Calculated properties

Within PBEsol on r2SCAN geometries, amorphous Hf41Si11N48 with one added Na atom (relaxed from the largest voids, mean over sites) (remark: not checked against measurements; a learned potential made the glass) is found to have a solution energy with bulk sodium as the reference state of 0.37 eV.